Computed values

[AM05] triclinic InGa3Al2P3Sb2As (space group P1) (remark: doubtful: it includes the strain energy of another functional's geometry): energy of mixing from In4Al2P3Sb2As and Ga4Al2P3Sb2As in the R3 structure = 13.40 meV/atom